Calculated properties

- TiW7 (space group P4/mmm, #123), vanadium-for-titanium substitution, 1 in 4: GAM (remark: doubtful: it includes the strain energy of another functional's geometry) substitutional energy -0.1 eV
- Y2CBr2 (space group R-3m), Ge substituting for C, 1 in 7: rVV10 substitutional energy 0.3 eV